Computed values

r²SCAN predicts that Ba2Nb2O7 (C2/m) has an electron eff. mass (29° off the (100) normal) of 0.76 m_e, an electron mass 29° off the c-axis of 0.79 m_e and an electron effective mass along b of 0.93 m_e.
r2SCAN+rVV10 gives Ca3BN2I3 (R32) an electron effective mass in the ab plane of 0.90 m_e and an effective mass of electrons along the crystallographic c axis of 0.56 m_e.
r2SCAN+rVV10 predicts that C28H24CoN4O10 (P-1) has an effective mass of electrons in the [01−1] direction of 1.6 m_e and an effective mass of electrons at an angle of 7° to [1−1−1] of 27 m_e.
r2SCAN+U predicts that ZnMnTa2O8 (C2) has an effective mass of electrons along the crystallographic c axis of 7.4 m_e and an electron effective mass along b of 21 m_e.
r2SCAN+rVV10 predicts that GaSe2 (P-1) has an electron mass 2° off the a-axis of 0.17 m_e, an electron effective mass at 33° from the b axis of 0.38 m_e and an electron m* at 32° relative to the a–b plane normal of 1.1 m_e.
r²SCAN predicts that Rb3Gd(BO3)2 (P-3m1) has an electron effective mass in the ab plane of 0.66 m_e and an effective mass of electrons along the crystallographic c axis of 0.41 m_e.
r2SCAN+U gives SrVO3 (Cmcm) an effective mass of electrons along the crystallographic c axis of 1.1 m_e, an electron effective mass along b of 2.0 m_e and an electron effective mass along [100] of 5.9 m_e.
r²SCAN predicts that AuCrS2 (R3m) has an electron effective mass in the ab plane of 0.76 m_e and an effective mass of electrons along the crystallographic c axis of 0.61 m_e.
r2SCAN+rVV10 gives ZnBrCl (Cmc21) an electron effective mass along [100] of 0.30 m_e, an electron effective mass along b of 0.39 m_e and an effective mass of electrons along the crystallographic c axis of 0.40 m_e.
r2SCAN+U gives Mg30NiFeO32 (P4/mmm) an effective mass of electrons along the crystallographic c axis of 13 m_e.
r²SCAN gives YBiSn2O7 (Imma) an electron effective mass along b of 0.41 m_e, an electron effective mass along [100] of 0.43 m_e and an effective mass of electrons along the crystallographic c axis of 1.0 m_e.
r2SCAN+rVV10 gives LaYTe3 (Pnma) an electron effective mass along b of 0.33 m_e, an effective mass of electrons along the crystallographic c axis of 0.39 m_e and an electron effective mass along [100] of 0.46 m_e.
r²SCAN predicts that Cs2RbPO4 (Imm2) has an electron effective mass along b of 0.46 m_e, an electron effective mass along [100] of 0.58 m_e and an effective mass of electrons along the crystallographic c axis of 0.64 m_e.
r²SCAN predicts that PrZn3P3 (P63/mmc) has an electron effective mass in the ab plane of 0.38 m_e and an effective mass of electrons along the crystallographic c axis of 0.68 m_e.
r2SCAN+rVV10 predicts that zirconyl fluoride (ZrOF2) (Pca21) has an effective mass of electrons along the crystallographic c axis of 1.8 m_e, an electron effective mass along [100] of 8.0 m_e and an electron effective mass along b of 18 m_e.
r²SCAN gives SrCaMo2O8 (I-4m2) an electron effective mass in the ab plane of 1.4 m_e and an effective mass of electrons along the crystallographic c axis of 1.2 m_e.